When copper-site gold in Cu2LaSb2Se2O4 [I4/mmm] (sublattice concentration 1/8) is calculated with r²SCAN+rVV10, the density of states within about 0.4 eV of the Fermi level is 0.256 states/eV per atom.